Simulation summary

crystal  space group  method  V/N [Å3/atom]
In2Ga5PBi6  #160  DFT-PBEsol  31.7